CsRbGa$_2$S$_4$ (space group #5), neutral Rb vacancy, 32-atom host supercell by revPBE+D3(BJ) => theoretical widest gap near the Fermi level 3.152 eV, theoretical gap between filled and empty levels 0.000 eV
Si$_2$CGe (space group #156), (11$\bar{2}$0) face, film thickness 3.4 Å by PBE => ionization potential 4.82 eV